Relaxed structures from a DFT study of an ordered monolayer of the phosphonic acid C11H26NO3P (R-PO(OH)2 → RPO3H* + H*, R = 11-aminoundecyl, H* on a surface anion) on bare wurtzite ZnO(10-10)

They can include metastable forms, forms that only their symmetry keeps from distorting, and reference structures, such as a clean host or a free molecule. Many lattices were held, and may come from another functional. Learned potentials proposed many of the starting structures, and made any amorphous part.

A slab (22 C, 52 H, 2 N, 46 O, 2 P and 40 Zn atoms), relaxed in rev-vdW-DF2 with the first 40 atoms held:
164
Lattice="3.2257 10.3924 0 -6.4513 5.1962 0 0 0 48" pbc="T T F"
O -1.615 1.972 1
O -4.84 7.168 1
O -1.615 7.168 1
O 1.611 7.168 1
O -1.615 12.364 1
Zn -4.844 5.359 1.344
Zn -1.618 5.359 1.344
Zn 1.607 5.359 1.344
Zn -1.618 10.555 1.344
Zn 1.607 10.555 1.344
Zn -0.001 2.578 1.815
Zn -3.227 7.774 1.815
Zn -0.001 7.774 1.815
Zn -3.227 12.97 1.815
Zn -0.001 12.97 1.815
O -3.231 4.541 1.964
O -0.005 4.541 1.964
O -3.231 9.737 1.964
O -0.005 9.737 1.964
O -3.231 14.933 1.964
O 0.003 1.941 3.765
O -3.223 7.137 3.765
O 0.003 7.137 3.765
O -3.223 12.333 3.765
O 0.003 12.333 3.765
Zn -3.227 5.179 3.878
Zn -0.001 5.179 3.878
Zn -3.227 10.376 3.878
Zn -0.001 10.376 3.878
Zn -3.227 15.572 3.878
Zn -1.61 2.556 4.675
Zn -4.836 7.752 4.675
Zn -1.61 7.752 4.675
Zn 1.616 7.752 4.675
Zn -1.61 12.948 4.675
O -4.839 4.53 4.758
O -1.613 4.53 4.758
O -4.839 9.726 4.758
O -1.613 9.726 4.758
O 1.612 9.726 4.758
O -1.633 1.962 6.599
Zn -4.83 5.157 6.643
O -4.864 7.136 6.586
O -1.622 7.144 6.612
O 1.61 7.141 6.577
Zn -4.833 10.355 6.648
Zn 1.58 10.377 6.642
O -1.573 12.329 6.592
Zn -1.637 5.149 6.662
Zn -1.587 10.345 6.666
Zn 0.016 7.762 7.549
Zn -3.207 12.933 7.516
Zn -0.018 2.562 7.579
O -3.252 4.546 7.645
O 0.004 4.547 7.584
Zn -3.266 7.728 7.561
O -3.222 9.713 7.586
Zn 0.008 12.944 7.642
O -3.242 14.92 7.556
O 0.018 9.749 7.679
Zn 3.198 10.39 9.38
O -3.211 12.317 9.379
O -0.036 1.947 9.457
Zn -0.097 5.118 9.48
O -3.312 7.131 9.495
O 0.019 7.114 9.458
Zn -3.139 10.347 9.469
Zn -3.195 5.14 9.572
Zn -0.037 10.376 9.618
O 0.032 12.346 9.553
Zn -1.635 7.843 10.138
O -4.906 4.483 10.411
Zn 1.643 7.635 10.425
O -4.833 9.711 10.385
O -1.624 4.578 10.462
Zn -4.902 7.696 10.533
O 1.654 9.637 10.461
O -1.623 9.689 10.47
Zn -1.626 12.834 10.467
Zn -1.601 2.663 10.59
H -5.172 4.732 11.349
H -4.801 10.2 11.254
H 1.956 9.94 11.374
O 1.915 6.604 12.074
O -2.032 12.412 12.292
O -1.321 1.973 12.369
O -5.185 7.229 12.372
O -3.216 15.414 12.555
P -0.019 1.345 12.909
P -3.341 12.106 13.024
H -2.75 9.884 13.4
H -3.508 14.22 13.492
O -3.709 13.322 13.962
H -3.844 5.607 14.147
C -3.086 10.685 14.085
H -4.05 10.368 14.516
H -0.591 9.457 14.585
C -0.034 1.539 14.706
H -1.357 11.78 14.835
H 0.182 2.604 14.896
H -1.08 1.367 15.019
H -1.409 4.794 15.015
C -4.044 5.936 15.183
H -3.727 6.997 15.233
C -2.025 10.963 15.166
H -5.853 4.773 15.377
C -5.539 5.824 15.5
C -1.157 9.748 15.491
H -1.794 8.881 15.75
H 1.445 8.817 15.931
C -1.705 5.173 16.012
H -1.378 6.231 16.048
H -3.544 4.039 16.085
H 0.921 4.12 16.133
H -2.527 11.327 16.079
C -3.227 5.098 16.168
H 0.331 11 16.423
H -5.685 6.056 16.573
C -0.188 10.043 16.633
C 0.862 8.959 16.859
H -1.314 3.313 17.033
C -1.003 4.374 17.114
C 0.526 4.44 17.118
H 0.366 7.988 17.052
H -3.488 5.408 17.2
H 0.857 5.489 17.247
H -3.486 8.269 17.189
H -2.965 13.434 17.158
H -0.761 10.216 17.565
H 2.204 10.318 17.856
C 1.808 9.294 18.009
H 0.699 2.546 18.142
H -1.371 4.721 18.099
C -3.465 13.526 18.141
H -1.427 7.244 18.194
C -3.796 8.65 18.181
C -5.32 8.76 18.219
H -3.346 9.658 18.276
H -0.751 12.989 18.278
H -3.834 12.511 18.393
H -5.348 4.62 18.929
H 1.246 9.334 18.963
H 0.811 3.949 19.205
H -3.681 6.721 19.171
C -1.714 7.602 19.198
C -2.445 13.982 19.182
H -1.715 2.293 19.319
C -3.232 7.727 19.266
H -1.267 8.612 19.315
C -1.207 13.093 19.282
H -1.504 12.071 19.593
H -3.132 4.292 19.94
N -1.204 6.626 20.178
H -0.18 6.633 20.177
H -2.931 14.055 20.174
C -2.114 2.45 20.347
C -3.399 3.265 20.254
H -3.526 8.106 20.264
H 0.894 11.839 20.757
H -0.998 4.075 20.904
H -1.492 6.893 21.124
N -1.173 3.125 21.248
H -0.276 2.635 21.279
H -3.835 3.357 21.266

A slab (22 C, 52 H, 2 N, 46 O, 2 P and 40 Zn atoms), relaxed in rev-vdW-DF2 with the first 40 atoms held:
164
Lattice="-12.9026 5.1962 0 -3.2257 -5.1962 0 0 0 48" pbc="T T F"
O -8.066 -3.225 1
O -4.84 -3.225 1
O -14.517 1.971 1
O -11.291 1.972 1
O -8.066 1.972 1
Zn -14.521 0.163 1.344
Zn -11.295 0.163 1.344
Zn -8.07 0.163 1.344
Zn -4.844 0.163 1.344
Zn -1.618 0.163 1.344
Zn -6.453 -2.618 1.815
Zn -3.227 -2.618 1.815
Zn -12.904 2.578 1.815
Zn -9.678 2.578 1.815
Zn -6.453 2.578 1.815
O -12.908 -0.656 1.964
O -9.682 -0.656 1.964
O -6.457 -0.656 1.964
O -3.231 -0.656 1.964
O -12.908 4.541 1.964
O -6.449 -3.256 3.765
O -3.223 -3.256 3.765
O -12.9 1.941 3.765
O -9.674 1.941 3.765
O -6.449 1.941 3.765
Zn -12.903 -0.017 3.878
Zn -9.678 -0.017 3.878
Zn -6.452 -0.017 3.878
Zn -3.227 -0.017 3.878
Zn -12.903 5.179 3.878
Zn -8.061 -2.64 4.675
Zn -4.836 -2.64 4.675
Zn -14.513 2.556 4.675
Zn -11.287 2.556 4.675
Zn -8.061 2.556 4.675
O -11.29 -0.666 4.758
O -8.065 -0.666 4.758
O -4.839 -0.666 4.758
O -1.613 -0.666 4.758
O -11.29 4.53 4.758
O -8.036 -3.245 6.593
O -4.843 -3.238 6.599
Zn -8.049 -0.031 6.649
Zn -4.837 -0.028 6.642
Zn -1.626 -0.019 6.646
O -14.538 1.929 6.582
O -11.28 1.957 6.617
O -8.04 1.952 6.586
Zn -14.51 -0.058 6.656
Zn -11.299 -0.036 6.661
Zn -6.445 -2.665 7.628
Zn -3.232 -2.607 7.557
O -6.44 -0.677 7.593
O -12.909 -0.643 7.641
O -9.664 -0.638 7.586
O -3.228 -0.62 7.637
Zn -12.936 2.514 7.551
Zn -9.63 2.564 7.565
Zn -6.426 2.571 7.563
O -12.921 4.504 7.576
O -3.209 -3.22 9.43
Zn -16.08 0.018 9.402
Zn -6.354 -0.018 9.447
O -6.39 1.95 9.426
Zn -9.761 -0.064 9.49
Zn -3.332 -0.03 9.54
O -12.952 1.926 9.494
O -9.61 1.923 9.483
O -6.441 -3.244 9.554
Zn -12.865 -0.081 9.614
Zn -11.268 2.639 10.086
O -8.035 -0.635 10.363
O -1.601 -0.641 10.383
O -11.335 4.508 10.425
Zn -4.798 -2.655 10.54
Zn -8.054 -2.641 10.505
O -11.273 -0.696 10.463
O -4.864 -0.709 10.525
Zn -14.53 2.54 10.496
Zn -7.984 2.591 10.509
H -8.014 -0.152 11.236
H -1.552 -0.187 11.269
H -15.025 -0.438 11.782
H -5.326 -0.359 11.911
O -7.702 1.423 12.089
O -4.459 -3.76 12.156
O -2.021 -2.961 12.36
O -8.539 -2.841 12.367
O -15.513 -0.241 12.701
O -5.797 -0.12 12.825
P -3.09 -3.945 12.869
P -6.362 1.353 12.874
H -13.45 1.992 14.411
C -3.31 -3.763 14.645
H -7.338 -2.374 14.637
C -6.729 1.659 14.607
H -7.144 2.681 14.665
H -3.531 -2.699 14.839
H -4.224 -4.333 14.889
H -7.551 0.963 14.855
H -14.752 -0.082 15.145
H -5.017 0.537 15.29
H -11.022 2.38 15.393
C -15.022 0.934 15.48
C -13.784 1.833 15.451
C -7.76 -2.587 15.636
C -5.546 1.465 15.563
H -12.338 0.272 15.841
H -14.049 2.835 15.845
H -5.16 -1.569 15.896
H -8.267 -1.658 15.969
H -6.133 -3.862 16.239
C -12.643 1.242 16.281
C -11.423 2.154 16.4
H -15.36 0.833 16.528
C -6.646 -2.956 16.617
H -5.949 1.295 16.576
H -8.677 2.78 16.564
H -9.942 0.626 16.815
H -11.74 3.127 16.826
C -5.608 -1.869 16.862
H -2.958 -1.081 16.977
H -6.102 -0.961 17.26
H -13.012 1.009 17.3
C -10.319 1.56 17.276
H -4.105 -3.289 17.467
C -9.153 2.516 17.528
H -7.092 -3.254 17.585
C -4.511 -2.324 17.825
H -9.744 -1.902 17.863
H -0.666 -0.701 17.919
H -9.538 3.469 17.938
C -3.361 -1.331 17.979
H -7.664 1.029 18.042
H -10.756 1.257 18.249
H -1.886 -2.839 18.45
H -3.735 -0.378 18.4
C -8.098 1.95 18.478
H -4.959 -2.542 18.813
C -10.21 -2.251 18.805
H -14.449 -0.37 18.761
C -2.225 -1.865 18.852
C -1.026 -0.921 18.944
H -7.582 -1.461 19.089
H -5.444 1.474 19.246
H -10.657 -1.356 19.277
H -1.35 0.048 19.369
H -8.585 1.627 19.42
H -12.468 2.726 19.356
C -5.901 2.366 19.715
C -12.772 3.707 19.769
C -11.553 4.635 19.799
H -2.61 -2.074 19.869
C -8.024 -1.826 20.033
H -15.068 0.422 20.211
H -10.104 3.235 20.216
H -8.476 -0.94 20.531
N -10.389 4.158 20.557
H -6.363 2.018 20.661
N -6.947 -2.455 20.812
H -13.11 3.511 20.805
H -6.2 -1.783 21.005
H -10.637 4.033 21.542
H -7.301 -2.769 21.719
